Calculated properties

Task: estimate the r2SCAN meta-GGA result for P_Al at the Al<sub>3</sub>Sc(111)//Ru(0001) CSL interface (most stable site, one solute atom per 0.87 nm², matched at 3:13 surface cells, rotated by 16.1°, Ru strained by 2.7% and 2.7%) (remark: an idealized interface, with no sites tried inside the Ru).
Answer: nearest Ru neighbour distance from the P solute 2.28 Å, nearest Al neighbour distance from the P solute 2.50 Å, nearest Sc neighbour distance from the P solute 2.73 Å, q<sub>Bader</sub> of the P solute -1.19 e and V<sub>Voronoi</sub> of the P solute 15.3 Å³